Calculated properties

Calculations on an adatom of Bi on free-standing pentagonal monolayer PdSe2 with HSE06 (remark: such sites, shapes and spins missed their lab check) yield an out-of-plane height of Bi above the monolayer's outer atomic plane in the +1 charge state of 0.88 Å.